Calculated properties

Within SevenNet-0 (machine-learned potential), Au substituting for Cu (site 3 of 4) in HfZrCu6 (#25) (1 in 24) (remark: doubtful: it relaxed to a cell whose proportions differ from the given one's by over 8%) is found to have a substitutional energy of -0.6 eV.
Within r²SCAN, Pb substituting for In in MgInAlTe4 (#82) (1 in 5) is found to have a substitutional energy of 1.1 eV.
Within HSE, C substituting for N (site 2 of 3) in α-P3N5 (#15) (1 in 20) is found to have a substitutional energy of 3.8 eV.
Si substituting for P in Zn2Sn2PAs3 (#5) (1 in 4) was studied in HSE (remark: doubtful: it includes the strain energy of another functional's geometry), where its substitutional energy equals 1.7 eV.
Within HSE, Hf substituting for Fe in L12 Ni3Fe (#221) (1 in 8) (remark: doubtful: it includes the strain energy of another functional's geometry) is found to have a substitutional energy of -0.2 eV.
Nb substituting for W (next to 3 Mo, 4 Ta and 7 W) in Ta2W4Mo (#166) (1 in 16) was studied in PET-OMat-S (machine-learned potential), where its substitutional energy equals 0.2 eV.
B substituting for Ga in In3Ga2AlSb6 (#115) (1 in 4) was studied in MACE-MPA-0+D3(BJ) (machine-learned potential), where its substitutional energy equals 1.7 eV.
Within SevenNet-0 (machine-learned potential), Zr substituting for Hf in Hf2PSe2 (R-3m) (1 in 14) (remark: doubtful: it includes the strain energy of another functional's geometry) is found to have a substitutional energy of 0.0 eV.
Within HSE, Zn substituting for In in Pd3In (#59) (1 in 8) is found to have a substitutional energy of 0.7 eV.
Within mBEEF, Sn substituting for Nb in CsNbCl6 (#166) (1 in 4) is found to have a substitutional energy of 4.2 eV.
Within GGA-PBEsol, Mn substituting for W in Nb6WRh (#200) (1 in 4) is found to have a substitutional energy of -0.2 eV.
Within WC, P substituting for S (site 2 of 4) in a sheet of Hf4ZrS8Te2 (1 in 24) (remark: doubtful: it includes the strain energy of another functional's geometry) is found to have a substitutional energy of 1.8 eV.
Within r²SCAN+rVV10, Fe substituting for Mo (site 4 of 4) in Mo2S3Te (#25) (1 in 8) is found to have a substitutional energy of 3.1 eV.
Within HSE, Sc substituting for Ti in MgLu2TiO6 (#14) (1 in 4) (remark: doubtful: the cell isn't fully relaxed) is found to have a substitutional energy of 3.0 eV.
S substituting for N in LaHfNO2 (#24) (1 in 6) was studied in PET-OMat-S (machine-learned potential), where its substitutional energy equals 0.8 eV.
Within r²SCAN, P substituting for Si (site 1 of 5) in Ge8Si5C3 (#8) (1 in 15) is found to have a substitutional energy of 0.2 eV.